| Formula | Symmetry | Case | Functional | Remark | Result |
|---|---|---|---|---|---|
| La₄Se₃O₄ | Amm2, No. 38 | - | DFT-r2SCAN | - | longest O–neighbour distance in the first coordination sphere 2.431 angstrom |
| Ca₂V₂O₇ (calcium pyrovanadate) | P1̄, No. 2 | +1% biaxial strain parallel to (001) | DFT-r2SCAN | - | longest O–neighbour distance in the first coordination sphere 1.857 angstrom; strain along the (001) plane normal -0.681 % |
| BiSb₃O₈ | C2, No. 5 | (001) biaxial strain, ε∥ = +3%, ε⊥ = 0 | DFT-r2SCAN | doubtful: two programs disagree under PBEsol | longest O–neighbour distance in the first coordination sphere 2.236 angstrom |
| Ba₃SiO | Imma, No. 74 | - | DFT-r2SCAN | - | longest O–neighbour distance in the first coordination sphere 2.760 angstrom |
| Mg3ZnO4 | Cmmm | +2% biaxial strain in the (001) plane | DFT-r2SCAN | - | longest O–neighbour distance in the first coordination sphere 2.178 angstrom; strain along the (001) plane normal -0.974 % |
| YWO₄ | Cmmm, No. 65 | -1% biaxial strain parallel to (001) | DFT-r2SCAN | - | longest O–neighbour distance in the first coordination sphere 2.379 angstrom; strain along the (001) plane normal 0.788 % |
| Sr2Sc3InO8 | Cm | +1.5% biaxial strain in the (100) plane | DFT-HSE06 | - | longest O–neighbour distance in the first coordination sphere 2.313 angstrom; strain along the (100) plane normal -1.173 % |
| Te₂O₃F₂ | P1̄, No. 2 | -1% biaxial strain parallel to (001) | r2SCAN+D3(BJ) | - | longest O–neighbour distance in the first coordination sphere 2.136 angstrom; strain along the (001) plane normal 0.430 % |
| SrTiSi₂O₇ | Cmcm, No. 63 | under uniaxial strain of +0.75% in the [001] direction | DFT-r2SCAN | - | longest O–neighbour distance in the first coordination sphere 1.664 angstrom; mean transverse strain ε_trans -0.178 % |
| beta-lead monoxide | Pbcm, No. 57 | +1% biaxial strain parallel to (100) | r2SCAN+rVV10 | - | longest O–neighbour distance in the first coordination sphere 2.483 angstrom; strain along the (100) plane normal -0.531 % |
| LaLuNb₂O₈ | Cm, No. 8 | +2% biaxial strain parallel to (001) | DFT-r2SCAN | - | longest O–neighbour distance in the first coordination sphere 2.398 angstrom; strain along the (001) plane normal -1.416 % |
| CdSnO₃ (cadmium metastannate) | P2₁/m, No. 11 | under uniaxial strain of -2.25% in the [010] direction | DFT-r2SCAN | - | longest O–neighbour distance in the first coordination sphere 2.264 angstrom; mean transverse strain ε_trans 0.548 % |